{"formula": "orthorhombic Sc4Pd4AgAu3", "sg": "Imm2", "xc": "r2SCAN", "ρ_calc [g/cm³]": 10.26, "mean distance to the closest neighbouring atom [Å]": 2.803, "lattice constant a [Å]": 4.890, "unit-cell edge length b [Å]": 9.787, "c-axis length [Å]": 8.818, "mean Ag–neighbor distance (10 nearest neighbors) [Å]": 2.888}
{"formula": "tetragonal Sr2Cr2OSe2F2", "sg": "I4/mmm", "case": "pressurized to 12 GPa", "xc": "r2SCAN", "net magnetic moment μ [μB per atom]": 0.9}
{"formula": "tetragonal BaAg2SiSe4", "sg": "I-42m", "case": "under biaxial strain of +0.5% in the (001) plane", "xc": "PET-OMAD-S (machine-learned potential)", "lowest q = 0 optical phonon frequency ν_opt (minus sign if imaginary) [1/cm]": -50.91}
{"formula": "trigonal Lu5YO9", "sg": "P3m1", "xc": "HSE06", "calculated E_gap [eV]": 5.6}
{"formula": "tetragonal AgCuIn", "sg": "I4mm", "case": "under biaxial strain of -4.5% in the (100) plane", "xc": "HSE06", "atomic volume [Å^3/atom]": 17}
{"formula": "trigonal Sc2O2S", "sg": "P-3m1", "xc": "r2SCAN", "electron band mass [mₑ]": 0.80}
{"formula": "Sr4PbTeSe4", "sg": "I4/m", "xc": "r2SCAN", "atomic volume [Å^3/atom]": 32}
{"formula": "rhombohedral CaGa2As2O7", "sg": "R32", "xc": "MACE-MPA-0 (machine-learned potential)", "atomic volume [Å^3/atom]": 16}
{"formula": "hexagonal NbRh2", "sg": "P6_3/mmc", "xc": "N12", "atomic volume [Å^3/atom]": 15}
{"formula": "monoclinic Zn4SSeTe2", "sg": "Cm", "xc": "SevenNet-0 (machine-learned potential)", "lowest q = 0 optical phonon frequency ν_opt (minus sign if imaginary) [1/cm]": 39.99}
{"formula": "tetragonal LaAuZnAl2", "sg": "I-4m2", "xc": "HSE06", "calculated E_gap [eV]": 0.0}
{"formula": "tetragonal AgCd2GaTe4", "sg": "I-42m", "xc": "GW (G0W0@r2SCAN)", "calculated minimum direct band gap [eV]": 1.453}
{"formula": "YAP (YAlO3)", "xc": "LDA", "calculated E_gap [eV]": 5.5}
{"formula": "trigonal Pb2MgS3", "sg": "P-3m1", "xc": "HSE06", "lowest q = 0 optical phonon frequency ν_opt (minus sign if imaginary) [1/cm]": 45.94}
{"formula": "trigonal TiZr2S3Se3", "sg": "P3m1", "xc": "HSE06+D3(BJ)", "formation energy per atom [eV atom⁻¹]": -1.6}
{"formula": "Rb3HCl2", "sg": "P-3m1", "xc": "PBEsol", "atomic volume [Å^3/atom]": 32}
{"formula": "CsKNaLiTe2", "sg": "Pmm2", "xc": "WC", "atomic volume [Å^3/atom]": 35}
{"formula": "tetragonal CaInAlSe4", "sg": "I-4", "xc": "PET-OMat-S (machine-learned potential)", "remark": "without LO-TO splitting", "highest Γ-point phonon frequency [1/cm]": 366}
{"formula": "orthorhombic Al2Ga2As3Sb", "sg": "Amm2", "xc": "HSE03", "electron band mass [mₑ]": 0.11}
{"formula": "rhombohedral GaAl2BP4", "sg": "R3m", "xc": "r2SCAN", "lowest q = 0 optical phonon frequency ν_opt (minus sign if imaginary) [1/cm]": 80.60}
{"formula": "monoclinic ordered PbSe0.8Te0.2", "sg": "C2/m", "case": "under uniaxial strain of +1.5% in the [001] direction", "xc": "r2SCAN", "energy relative to the unstrained structure [meV per atom]": 0.987, "uniaxial tensile stress (negative in compression) [GPa]": 0.700}
{"formula": "MoCu2Ni", "sg": "P4/mmm", "case": "on the lattice of MoRu2Ni", "xc": "BLYP", "net magnetic moment μ [μB per atom]": 0.6}
{"formula": "trigonal Y2CN2O2", "sg": "P-3m1", "xc": "r2SCAN", "ε(0)": 11}
{"formula": "SrRu2S4O2", "sg": "C2", "xc": "MACE-MPA-0 (machine-learned potential)", "remark": "doubtful: it relaxed to a cell whose proportions differ from the given one's by over 8%", "formation energy per atom [eV atom⁻¹]": -0.8}